Task: estimate the optB88-vdW//r²SCAN+rVV10 result for the reaction Zr(NMe2)4 → C8H23N4Zr* + H* (by C-H scission; Zr(NMe2)4 = tetrakis(dimethylamido)zirconium) at a full inhibitor layer of aniline (bound by aniline → C6H6N* + ½ H2; 2.0 per nm²) on clean (110) surface of tungsten (1.48 nm² cell) (remark: not checked against measurements).
Answer: TS energy relative to separated reactants -0.49 eV, transition-state energy difference between the inhibited and uninhibited surfaces (inhibited − uninhibited, each at its best site) 2.60 eV and reaction energy to the adsorbed products, relative to the separated reactants -1.33 eV

Q: What does LDA give for a 5-layer stack of WSe2 in AbA BaB CbC BaB AbA stacking (sites lettered from the bottom, anions in capitals) (remark: not checked against measurements; the LDA lacks long-range dispersion)?
A: The interlayer E_bind (per interface) is 12.94 meV/Å^2.

Task: estimate the r²SCAN-D4//ωB97X-D3(BJ) result for the gas-phase ion-pair formation e⁻ + Si(iPr)F3 → SiF3⁻ + iPr⁺ + e⁻ (remark: not checked against measurements).
Answer: 0 K thermochemical threshold energy 8.91 eV

Task: estimate the r2SCAN result for O vacancy with 2 added F atoms near the amorphous Al2O3/amorphous InGaZnO4 interface (1.2 Å into the amorphous Al2O3 from interface 1) (remark: one site in one model; includes a wider rearrangement of the stack; a lower structure may be missing; not checked against measurements).
Answer: dissociation energy into 2 separate interstitial F atoms 4.2 Å into amorphous Al2O3 (positive if bound), Fermi level at the valence band maximum of amorphous InGaZnO4 0.33 eV, F binding energy, positive when bound, referenced to 2 separate F_i 4.2 Å into a-Al2O3, EF at mid-gap of a-InGaZnO4 0.33 eV and BE (positive if bound) vs. 2 separate interstitial F 4.2 Å into a-Al2O3, EF set at the a-InGaZnO4 CBM 0.33 eV

Task: estimate the HSE06 ΔSCF on r²SCAN+rVV10 geometries result for a Cl atom (bonded to 2 Hf of the surface) of reacted SiCl4 (split into Cl3Si (on Hf and O) and Cl (on Hf)) on bare monoclinic-phase HfO2 (-111) substrate (coverage 0.76 per nm²) (remark: not checked against measurements; other products may be lower).
Answer: Cl 2p3/2 XPS chemical shift referenced to the Cl atom bonded to Si in the free SiCl4 molecule -3.24 eV

Task: estimate the rev-vdW-DF2//r²SCAN+rVV10 result for the reaction HfCpCl3 → C5H4Cl3Hf* + H* (by C-H scission; HfCpCl3 = trichloro(cyclopentadienyl)hafnium) at a full inhibitor layer of acetylacetone (enol) (bound by Hacac → C5H7O2* + ½ H2; 2.5 per nm²) on bare Ru(0001) (1.57 nm² cell) (remark: not checked against measurements; the inhibitors move aside, over an unknown barrier).
Answer: TS energy relative to separated reactants 0.13 eV, Ea from the adsorbed state 0.77 eV, transition-state energy difference between the inhibited and uninhibited surfaces (inhibited − uninhibited, each at its best site) 2.11 eV and reaction energy to the adsorbed products, relative to the separated reactants -0.77 eV

Task: estimate the HSE06 on r²SCAN geometries result for an In atom (bonded to 5 O at 2.04 to 2.29 Å) in reduced-density amorphous InGaZnO4 (ρ = 5.53 g cm⁻³) (defect-free, quenched sample 2) (remark: such values missed their lab check, which had only other elements; a learned potential made the glass).
Answer: C_Q(¹¹⁵In) 393 MHz

Task: estimate the r²SCAN+rVV10 result for wurtzite Al0.67Sc0.33N(0001) sandwiched between short-circuited Re(0001) electrodes (8 cation planes thick, ordered alloy with zigzag chains of the rarer cation, hcp Re strained to fit the film, abrupt single-domain model) (remark: not checked against measurements).
Answer: lower principal misfit strain in the electrode fitted to the film (+ tensile, − compressive) 2.3 % and major principal strain imposed on the electrode to fit the film (positive in tension) 2.8 %

Task: estimate the transition-state theory on optB88-vdW//r²SCAN+rVV10 result for the reaction O-H* + Si(nPr)(OMe)3 → O-Si(nPr)(OMe)2* + MeOH (Si(nPr)(OMe)3 = trimethoxy(propyl)silane) on OH-terminated a-WO3 (4.1 OH/nm²) as a model for tungsten native oxide (1.46 nm² cell, gas at 10 Pa) (remark: not checked against measurements; an upper limit; one patch of a glass that a learned potential made).
Answer: Ea for desorption of the gaseous product (Arrhenius, 250 °C) 0.82 eV and log10(k_des/s⁻¹) of the gaseous product at 250 °C 9.6

Q: What does RPBE//rev-vdW-DF2 give for SiHN(C(CH3)(NCH3))(CH3) adsorbed on Si-terminated IrSi(011) (axes b < a < c) (remark: the same calculation in rev-vdW-DF2 missed its lab check)?
A: The formation energy w.r.t. CH4(g) + NH3(g) + SiH4(g) + H2(g) is 3.37 eV.

Q: What does DD-PBE0 on HSE06 geometries give for As on Al's site in α-Al2O3 [R-3c] (charge -1, spin 1/2, about C3 symmetry, nucleus: Al with 6 O at 1.85 to 1.99 Å, 4.63 Å from the atom with the most spin, mean of 3 alike)?
A: The ²⁷Al nuclear quadrupole coupling constant (NQCC) is 2.58 MHz and the net unpaired spin inside the atomic Voronoi polyhedron is 0.001 electrons.

Q: What does rev-vdW-DF2 give for MoOCl4 adsorbed on bare θ-TaN(0001), ending in Ta (coverage 1.12 per nm², reacted: split into MoCl2 (on Ta), O (on Ta) and 2 × Cl (on Ta), 1 Mo-O and 2 Mo-Cl bonds opened) (remark: the same calculation in r2SCAN+rVV10 missed its lab check; the surface is metastable, as it has a lower form)?
A: The reactive chemisorption energy, gas-phase reference (negative = exothermic) is -10.23 eV.

Q: What does ωB97M-V/SMD//B3LYP-D4 with 12 explicit outer waters give for the aqueous equilibrium [Co(OH)3(H2O)2]⁻ ⇌ [Co(OH)4]²⁻ + H2O + H⁺ (remark: this method missed its lab check; the method's mean absolute error on like measurements is 1.6 log units)?
A: The pK_a at 25 °C is 12.5 and the standard Gibbs energy of reaction (ΔrG°) at 25 °C is 71.5 kJ/mol.

Q: What does r2SCAN give for a single O atom in the nickel vacancy (V_Ni), shifted away from the vacancy centre, in nickel monosilicide (NiSi) [#62] (MnP type structure, 96-site supercell) (remark: not checked against measurements)?
A: The site preference energy (by which it's more stable than O off-centre on a vacant Si site, in the Si-rich limit) is 1.82 eV and the site preference energy (by which it's more stable than interstitial O, in the Si-rich limit) is 1.04 eV.

Q: What does r²SCAN+rVV10 give for monoclinic (P21/c) ZrO2 with Y on 6.25% of the cation sites, Ga on 6.25% of the cation sites and compensating vacancies on 3.12% of the O sites (stress-free, one quasi-random Zr28Y2Ga2O62 cell)?
A: The average AIM (Bader) charge of Y is 2.24 e, the average AIM (Bader) charge of Zr is 2.68 e, the average AIM (Bader) charge of Ga is 2.00 e and the average AIM (Bader) charge of O is -1.35 e.

Task: estimate the RPBE ΔSCF on r²SCAN+rVV10 geometries result for an Al atom (bonded to 3 C, and to 3 Mo of the surface) of intact adsorbed AlMe3 on pristine molybdenum (110) substrate (coverage 0.89 per nm²) (remark: its lab check passed, but had no case like this; its calibration, in a metal, may not carry over; at best metastable, as a reacted form is lower).
Answer: Al 2p3/2 core-level binding energy relative to EF (calibrated against one experimental peak) 72.25 eV

Task: estimate the DD-RSH-CAM result for yttrium substituting for gallium (Y_Ga) in GaAl7N8 (gallium aluminum nitride) [#8] (an ordered alloy).
Answer: ZPL energy for electron capture by the +1 charge state 5.27 eV, lattice reorganization energy λ (e⁻ capture, initial q = +1) 0.84 eV, mean phonon energy Eph for capture of an electron by the +1 charge state 71 meV, lower bound on the Huang–Rhys factor S for electron capture in charge state +1 11.8, classical barrier height Eb for radiationless electron capture at defect charge +1 5.88 eV and Eem (radiative e⁻ capture, initial charge +1) 4.44 eV

Q: What does RPBE give for interstitial C at the coincidence interface of C54 TiSi2(001) with Si-terminated 3C-SiC(111) (one solute atom per 0.59 nm², matched at 3:7 surface cells, rotated by 10.7°, SiC strained by 1.6% and 1%, with a the shortest axis and c the longest) (remark: the same calculation in r2SCAN missed its lab check; an idealized interface, with no sites tried inside the SiC; includes a transfer of charge that parted faces wouldn't have)?
A: The Rice-Wang ΔW_sep per solute, solute retained on the cleaved SiC surface (< 0 embrittling) is 0.42 eV.

Task: estimate the ωB97M-V//r²SCAN+rVV10 result for the reaction SiCl2(g) + H* → SiHCl2* (insertion in a surface bond) at a surface Si atom on H-covered Si(001)-2×1 (2.36 nm² cell) (remark: not checked against measurements).
Answer: activation barrier from the adsorbed state 0.81 eV, transition state energy with respect to the isolated reactants 0.26 eV, reverse barrier 2.09 eV and overall activation energy, largest rise from any state to a later one 0.81 eV

Q: What does ωB97X-D3(BJ) give for the gas-phase oxygen transfer Ru(tmm)(CO)2 + N2O → RuO(tmm)(CO)2 + N2 (tmm: trimethylenemethane)?
A: The entropy of activation at 298 K and 1 bar relative to the separated reactants on the triplet path is -134.6 J/(mol K) and the ΔE_ZPE (triplet TS minus separated reactants) is -7.1 kJ/mol.

Task: estimate the scalar-relativistic r²SCAN result for an isolated pair of neutral Ca and Cs atoms (lowest electronic state found, spin-unrestricted).
Answer: net number of unpaired electrons at 0.7 Å 1, net number of unpaired electrons at 0.8 Å 1, net number of unpaired electrons at 0.9 Å 1, net number of unpaired electrons at 1 Å 3, net number of unpaired electrons at 1.1 Å 5 and net number of unpaired electrons at 1.2 Å 3

Task: estimate the r²SCAN+rVV10 result for a 3-atom Ru cluster on a free monolayer of MoS2, with one top S in 16 missing (lowest flat-lying form).
Answer: closest Ru···Ru contact within the cluster 2.29 Å, closest contact with a surface S atom 2.32 Å, Q_Bader of the cluster 0.53 e, cluster net spin magnetic moment from Hirshfeld analysis 3.6 μ_B and cluster adhesion energy referenced to the unrelaxed gas-phase cluster in its supported shape (positive means bound) 6.66 eV

Task: estimate the PBEsol ΔSCF on r²SCAN geometries result for Sn on Zn's site next to a vacancy of Zn in wurtzite ZnO [P63mc] (charge 0, atom: O with 1 Sn at 1.93 Å and 2 Zn at 1.95 Å, 1.9 Å from the defect) (remark: such values missed their lab check).
Answer: O 1s core-electron binding energy shift (ΔCEBE) relative to the pristine lattice 0.06 eV

Q: What does r²SCAN+rVV10 give for Pca21-phase ZrO2 with tin on 3.12% of its cation sites and charge-uncompensated vacancies on 3.12% of its O sites (stress-free, one quasi-random Zr31SnO62 cell, uniform polarization reversal with the polar and spacer layers swapping roles) (remark: this method missed its lab check; real films switch at far lower fields)?
A: The Ec (intrinsic, max. path slope, forward) is 8.3 MV/cm and the intrinsic coercive field from the maximum slope of the switching path, backward is 8.3 MV/cm.

Task: estimate the r²SCAN+rVV10//rev-vdW-DF2 result for the bond-breaking step CH4* → CH3* + H* on iodine-precovered iridium (111), 5.8 I nm⁻² (1.03 nm² cell) (remark: the same calculation in rev-vdW-DF2 missed its lab check on clean surfaces' barriers).
Answer: barrier height from the adsorbed reactant to the transition state 0.80 eV, reverse activation energy relative to the separately adsorbed products 0.87 eV, saddle-point energy with respect to the gaseous reactant 0.51 eV and difference in gas-referenced transition-state energy between the covered and clean surfaces (covered − clean) 0.20 eV

Q: What does PBEsol on r²SCAN+rVV10 geometries give for a free-standing (001) film of 8 cation layers cut from tetragonal (P42/nmc) Hf0.5Zr0.5O2 (indexed on a 3.6 × 3.6 × 5.2 Å cell, Hf and Zr in alternate planes, in-plane lattice relaxed, with areas as cut, bare) (remark: not checked against measurements)?
A: The total energy of the corresponding bulk phase relative to the bulk m-phase (P21/c) is 106.7 meV per cation.

Task: estimate the rev-vdW-DF2 result for the reaction RhCl(PF3)2(g) + 1/4 CH3OH(g) + 1/8 O2(g) → Rh(s) + 2 PF3(g) + 1/4 CO2(g) + HCl(g) (remark: this method missed its lab check, putting depositions too far uphill).
Answer: ZPE-uncorrected reaction energy (electronic energies only) -0.52 eV, reaction free energy at 200 °C with each gas at 1 bar -1.94 eV, reaction free energy at 300 °C with each gas at 1 bar -2.20 eV and reaction free energy at 400 °C with each gas at 1 bar -2.44 eV

Task: estimate the HSE06 result for Nb-doped m-ZrO2 (space group P21/c), 12.5% Nb and 3.12% charge-compensating vacancies on the cation sites (stress-free, one quasi-random Zr27Nb4O64 cell) (remark: not checked against measurements).
Answer: average ion-clamped dielectric constant ε∞ 4.60

Task: estimate the r²SCAN + T-matrix and Boltzmann transport result for interstitial aluminum (Al_i) in zincblende gallium monoarsenide [#216] (charge +1, no free-carrier scattering, 1e20 defects/cm³) (remark: this method missed its lab check on dopants that give free carriers; the defect's scattering is probably a little low).
Answer: lattice thermal conductivity at 300 K with defect scattering from force-constant changes only (defect mass neglected) 22.2 W/mK

Task: estimate the HSE06 on r²SCAN geometries result for a Zn atom (neighbours O at 1.90, 1.95 and 2.09 Å; nearest metal Zn at 2.82 Å; 1.38 Å from the defect) at an O vacancy holding one H (charge 0; as H on metal; the missing O was bonded to 1 Ga and 3 Zn; nearest metals Zn at 1.4 Å, Ga at 1.8 Å, Ga at 3.2 Å, Zn at 3.4 Å and Ga at 3.6 Å) in non-crystalline In–Ga–Zn oxide with [In]:[Ga]:[Zn] = 1:3:2 (remark: not checked against measurements; a learned potential made the glass; the isotropic part lacks core polarization; this form is never the stable one in HSE06).
Answer: isotropic part of the ⁶⁷Zn hyperfine interaction 149 MHz, ⁶⁷Zn hyperfine coupling Axx (smallest-magnitude principal value) 141 MHz, ⁶⁷Zn hyperfine coupling Ayy (intermediate-magnitude principal value) 143 MHz and largest-magnitude ⁶⁷Zn A-tensor principal component 163 MHz

Q: What does r2SCAN give for an O vacancy holding one H in amorphous In-Ga-Zn oxide (In:Ga:Zn = 1:3:6) (mean over sites, Fermi level at the conduction band minimum, against ½O2 and ½H2) (remark: a learned potential made the glass; not checked against measurements; some of its traps are shallow in r2SCAN, and may ionise in a larger cell)?
A: The formation energy in charge state -1 is 4.71 eV.

Task: estimate the rev-vdW-DF2 result for the band of the antisymmetric Ga-N stretch of NH bonded to three Ga (mixed with the skeletal bend at NH bonded to three Ga; 2 modes per cell) at the reacting site after the step H2O(g) → OH* + H* (at two bonded surface atoms (bare Ga and bare N)) on clean GaN(10-10) (1.3 nm² cell) (remark: the product may have lower forms; less sure, as it couples to atoms that were held).
Answer: intensity-weighted ⟨ν̃_harm⟩ 572 cm^-1